| compound | space group | case | functional | V/N [Å³ per atom] |
|---|---|---|---|---|
| GaAl5P5As | Cm | +2% biaxial strain in the (001) plane | SCAN+rVV10 | 21 |
| ScPdCuZn | F-43m | - | HSE03+SOC | 16 |
| Ru2Pt | P6_3/mmc | - | r2SCAN | 14 |
| MgZn2WN4 | I-42m | - | SOGGA | 12 |
| HgSnSbBi | R3m | - | r2SCAN | 37 |
| NaBe4Sb3 | R-3m | - | PBEsol | 20 |
| wurtzite BeTe | - | - | GFN1-xTB (tight binding) | 21 |
| BaScMg2In2 | P-3m1 | - | vdW-DF-cx | 28 |
| Au2Ni3AgIn2 | C222 | - | r2SCAN | 15 |
| La2P | Pnnm | - | PBEsol | 31 |
| RbO2Cl | Cmcm | - | LDA | 18 |
| Rb2PtSe2 | Immm | - | PBEsol | 29 |